According to MACE-MPA-0 (machine-learned potential), ordered CuCd₀.₅Zn₀.₅O₂ [#6] (remark: without LO-TO splitting) has a highest-frequency Γ mode without LO–TO splitting of 508 cm-1.
According to PBE, anatase TiO2 [I41/amd] has a lowest q = 0 optical phonon frequency ν_opt (minus sign if imaginary) of 119.1 cm-1.
According to PBE, Ga4As3 [R-3m] (remark: without LO-TO splitting) has a highest-frequency Γ mode without LO–TO splitting of 162 cm-1.
According to PET-MAD-S 1.6 (machine-learned potential), Ag5CuSn2 [Pm] (+1.6% biaxial strain in the (001) plane) has a cell volume per atom of 18.3 Å³ per atom.